First-principles data

Within HSE06, Te-site F in ordered Mg0.75Cd0.25Te (P-43m) (chemically ordered alloy, elemental reservoirs (Δμ_i = 0 for all species)) (remark: not checked against measurements) is found to have a formation energy for E_F in the middle of the band gap of -2.38 eV, a defect charge state q (E_F at midgap) of 1 e, a formation energy in the +1 charge state with the Fermi level at the valence band maximum of -3.76 eV and a formation energy in the -1 charge state with the Fermi level at the valence band maximum of 0.11 eV.

Within r2SCAN+rVV10 on rev-vdW-DF2 geometries, an ordered monolayer of the alcohol C12H26O (R-OH → RO* + H*, R = dodecyl, H* on a surface anion) on uncoated MgO(100) substrate (surface density 4.55 molecules per nm², 2 in each cell) (remark: not checked against measurements; protons moved, so the layer isn't quite the equation's product) is found to have an energy of reaction per attached molecule starting from the unfunctionalised substrate and the gas (negative if downhill) of -1.84 eV.